{"compound": "ReOF2", "system": "Bi substituting for Re in a sheet, 1 in 8", "method": "HSEsol", "ionization potential [eV]": 7.26}
{"compound": "Sc2HfRu3", "space_group": "No. 164", "system": "neutral Ru vacancy (VRu) (next to 3 Hf and 5 Sc), 36-atom cell, from the pure elements", "method": "HSE06", "remark": "doubtful: it includes the strain energy of another functional's geometry", "energy of formation [eV]": 2.48}
{"compound": "Zr2Pt2GaBi", "space_group": "I-42d", "system": "Hg substituting for Ga, 1 in 4", "method": "r2SCAN", "a [Å]": 6.376, "c-axis lattice parameter [Å]": 12.75, "average distance from the impurity site to the 4 nearest atoms [Å]": 2.826, "volume change per atom [%]": 1.189}
{"compound": "alpha-Si3N4", "system": "Li replacing Si (LiSi) (site 1 of 2), 1 in 24", "method": "r2SCAN", "remark": "doubtful: the cell isn't fully relaxed", "net spin magnetisation per cell [Bohr magnetons]": 3, "maximum spin magnetic moment on a single atom [Bohr magnetons]": 0.520}
{"compound": "Mo2SeTe3", "system": "sheet", "method": "PBEsol", "remark": "doubtful", "work function [eV]": 4.40}
{"compound": "cotunnite HfO2", "system": "Au replacing Hf (AuHf), 1 in 8", "method": "r²SCAN+rVV10", "calculated largest spacing between adjacent energy levels near the Fermi level [eV]": 2.355, "calculated gap between the highest occupied and lowest unoccupied levels [eV]": 0.632, "experiment": "undoped HfO2 (monoclinic, P21/c): band gap = 6.0 eV (approximate)"}
{"compound": "Ba2Mg4Sn3Bi", "space_group": "No. 115", "system": "neutral Bi-on-Ba antisite defect (BiBa), 30-atom cell, from the pure elements", "method": "r2SCAN", "energy of formation [eV]": 3.32}
{"compound": "Sr2CaPd4In3", "space_group": "No. 21", "system": "Y replacing Sr (YSr), 1 in 6", "method": "r2SCAN", "near-Fermi-level density of states (DOS, window half-width ≈ 0.4 eV) [states/eV per atom]": 0.543}
{"compound": "(100) Ba2InO3F surface", "space_group": "No. 129", "system": "6.2 Å film", "method": "r2SCAN", "E_surf [J/m²]": 0.84}
{"compound": "Ga2AlAsP2", "space_group": "C2221", "method": "GFN1-xTB (tight binding)", "G_VRH [GPa]": 34.41, "VRH-averaged elastic modulus E [GPa]": 87.06, "highest Γ-point phonon frequency of the simulation cell [cm^-1]": 390.1, "mixing energy relative to Ga2AlP3 and Ga2AlAs3 in the I-4m2 structure [meV atom⁻¹]": -21.82, "VRH Poisson's ratio": 0.265, "theoretical Vickers hardness (H_v, empirical model) [GPa]": 5.196}
{"compound": "wolframite-type MgWO4", "space_group": "P2/c", "system": "Bi substituting for Mg, 1 in 4", "method": "r²SCAN+rVV10", "ΔE_sub [eV]": 5.99}
{"compound": "(010) NiAuZn3 surface", "space_group": "No. 11", "system": "3.7 Å film", "method": "PBEsol", "E_surf [J/m²]": 1.29}
{"compound": "Nb5Si3", "space_group": "No. 193", "method": "TASK", "near-Fermi-level density of states (DOS, window half-width ≈ 0.4 eV) [states/eV per atom]": 0.605}
{"compound": "MoO2Cl2", "space_group": "No. 26", "system": "two-dimensional structure, 2 layers", "method": "rVV10", "cleavage energy [J/m²]": 0.12}
{"compound": "Co2NiCuAl4", "space_group": "No. 38", "system": "neutral N at an interstitial site (N(i)), 32-atom cell", "method": "r2SCAN", "near-Fermi-level density of states (DOS, window half-width ≈ 0.4 eV) [states/eV per atom]": 0.454}
{"compound": "(001) ScAsSe surface", "space_group": "No. 62", "system": "9.0 Å film", "method": "r²SCAN+D3(BJ)-ATM", "calculated energy gap [eV]": 0.40}
{"compound": "(100) Pd3InSn surface", "space_group": "No. 12", "system": "14.6 Å film", "method": "HSE06", "calculated energy gap [eV]": 0.00}
{"compound": "Zr4AuGa", "space_group": "P4/mcc", "method": "BEEF-vdW", "near-Fermi-level density of states (DOS, window half-width ≈ 0.4 eV) [states/eV per atom]": 1.220}
{"compound": "(010) Ni2GaP surface", "space_group": "No. 14", "system": "8.4 Å film", "method": "BEEF-vdW", "calculated energy gap [eV]": 0.00}
{"compound": "Ga2Se5", "space_group": "I4/m", "method": "HLE17", "m_e* [m0]": 0.33}
{"compound": "(11-20) RbLaSe2 surface", "space_group": "No. 166", "system": "8.8 Å film", "method": "r²SCAN+D3(BJ)", "calculated smallest direct gap [eV]": 2.601}
{"compound": "(010) CdZn2Te3 surface", "space_group": "No. 44", "system": "6.6 Å film", "method": "PET-OMat-S (machine-learned potential)", "E_surf [J/m²]": 0.24}
{"compound": "ZnSiO3 ilmenite", "system": "Ir replacing Si (IrSi), 1 in 8", "method": "optB86b-vdW", "net spin magnetisation per cell [Bohr magnetons]": 0.999, "maximum spin magnetic moment on a single atom [Bohr magnetons]": 0.588}
{"compound": "Sc7AlN8", "space_group": "No. 10", "system": "neutral N vacancy (VN) (site 1 of 4), 32-atom cell", "method": "r2SCAN", "average outward displacement of the defect's nearest neighbors [Å]": 0.063, "greatest distance moved by any host atom [Å]": 0.074}
{"compound": "La2AgSi", "system": "(010) film, about 9 Å thick (on the ordered crystal's own axes), with Li for the outermost Ag", "method": "PBEsol", "nearest-neighbor distance averaged over all atoms [Å]": 2.864, "thickness d from the bottommost to the topmost atom [Å]": 6.918, "substituent–host NN distance in the slab [Å]": 2.806}
{"compound": "HfN", "space_group": "P63/mmc", "system": "C substituting for N, 1 in 16", "method": "HSE06", "near-Fermi-level density of states (DOS, window half-width ≈ 0.4 eV) [states/eV per atom]": 0.123}
{"compound": "Zn3S2Te", "space_group": "No. 44", "system": "neutral Zn vacancy (VZn) (next to 3 S and 1 Te), 30-atom cell", "method": "r2SCAN", "average outward displacement of the defect's nearest neighbors [Å]": -0.039, "greatest distance moved by any host atom [Å]": 0.256}
{"compound": "BaI2O6", "space_group": "No. 15", "system": "Cl replacing O (ClO) (site 3 of 3), 1 in 24", "method": "PBEsol", "calculated gap between the highest occupied and lowest unoccupied levels [eV]": 0.000}
{"compound": "Y2AuZn5", "space_group": "No. 11", "system": "Sn replacing Zn (SnZn) (6-fold site), 1 in 20", "method": "r2SCAN", "ΔE_sub [eV]": -0.06}
{"compound": "BaSr2Pd2", "space_group": "Cmc21", "system": "(100) surface, 4.5 Å film", "method": "HSE06", "remark": "doubtful: it includes the strain energy of another functional's geometry", "E_surf [J/m²]": 0.47}
{"compound": "Cu2HfSe3", "space_group": "P21/m", "system": "neutral Cu vacancy (9-fold site), 24-atom cell, from the pure elements", "method": "MACE-MPA-0+D3(BJ) (machine-learned potential)", "energy of formation [eV]": -0.27}
{"compound": "La2Pd2Al3GaGe2", "space_group": "No. 5", "method": "r2SCAN", "mean nearest-neighbour (NN) distance of gallium for a coordination number of 4 [Å]": 2.574, "mean nearest-neighbour (NN) distance of aluminum for a coordination number of 4 [Å]": 2.545}